Simulation summary

interstitial O at the asymmetric 52.2° grain boundary (3 -4 0)/(2 -11 10) (Σ75) in bcc Mo, site ranked 73 of 142 from the most stable by a learned potential, 0.67 solute atoms per nm² | RPBE (remark: not checked against measurements) | segregation energy from its most stable site in bulk Mo (negative if bound) -1.38 eV